First-principles data

## tetragonal GaPt₂Fe (I4/mmm), neutral antisite gallium on the platinum sublattice (Ga_Pt), simulation box of 32 atoms
r²SCAN results
mean outward shift of the defect site's first shell of neighbours: -0.004 Å
largest shift of a host atom: 0.094 Å

## trigonal CaH₂O₂ (P3̄m1), neutral vacant calcium site (Va_Ca), simulation box of 45 atoms
r2SCAN+D3(BJ) results
mean outward shift of the defect site's first shell of neighbours: 0.359 Å
largest shift of a host atom: 0.359 Å